According to PBEsol on HSE06 geometries, the model's only N atom bonded to two Si in the amorphous Si3N4 in a stack of Si3N4/Si(001) interface (remark: atoms' shifts narrowly missed their lab check; one small model of the interface) has a N 1s binding energy shift without final-state screening, with zero at the mean line inside the amorphous Si3N4 film of -1.28 eV.